DFT results

Q: What does hybrid DFT (HSE06) give for Na$_{2}$TlCu$_{2}$Cl$_{6}$ (No. 2)?
A: The maximum absolute local magnetic moment on Cu (atomic-sphere integration) is 0.36 Bohr magnetons.

Q: What does r2SCAN+rVV10 give for RbRh$_{2}$BiSb (No. 107)?
A: The Rh–Sb nearest-neighbor distance is 2.57 angstrom, the Rh–Bi nearest-neighbor distance is 2.66 angstrom and the Rb–Sb nearest-neighbor distance is 3.65 angstrom.

Q: What does DFT (r2SCAN) give for Rh$_{3}$IrB$_{3}$ (No. 148)?
A: The N(E$_{F}$) including spin-orbit coupling is 0.44 per eV per atom and the cohesive energy with SOC is 6.12 eV atom⁻¹.

Task: estimate the hybrid DFT (HSE06) result for HgV$_{2}$Cl$_{4}$ (No. 12).
Answer: calculated E$_{g}$^dir 3.29 eV and calculated fundamental gap including spin–orbit effects 3.26 eV

Task: estimate the DFT (r2SCAN) result for Mo2Pd4Pt3 (P-1).
Answer: main component V$_{zz}$ of the EFG tensor at Mo -5.23 ×10²¹ V/m², Mo quadrupolar asymmetry parameter η$_{Q}$ 0.62, magnitude of C$_{Q}$(Mo) 2.78 MHz and max. NQR freq. (Mo) 0.784 MHz

Task: estimate the r2SCAN+U+rVV10 shifted to the HSE06 gap result for Na$_{2}$Mn$_{3}$Br$_{6}$Cl$_{2}$ (No. 166).
Answer: direct absorption onset at α = 1 μm⁻¹ 5.19 eV, calculated absorption onset relative to the band gap 0.72 eV, direct absorption onset at α = 10 μm⁻¹ 5.69 eV, direct absorption coefficient at 589 nm 0.00 per μm and ideal solar cell efficiency for a 0.5 μm thick absorber with direct absorption only 0.0 %

Task: estimate the DFT (r2SCAN) result for VFeGaC (No. 164).
Answer: plasma frequency 1.96 eV, rms band velocity at the Fermi level 2.06 ×10⁵ m/s, product of resistivity and mean free path 28.9 ×10⁻¹⁶ Ω m², smallest intraband plasma frequency 1.16 eV, plasma frequency along the direction where it is highest 2.26 eV and ρλ product along the best axis 22.1 ×10⁻¹⁶ Ω m²

Q: What does r2SCAN + SOC give for AlTa$_{3}$(PO$_{4}$)$_{6}$ (No. 146)?
A: The spin-splitting energy ΔE (VB) is 0.00 meV, the spin splitting Δ$_{CB}$ is 13 meV and the linear spin-splitting coefficient of the conduction band is 0.11 eV Å.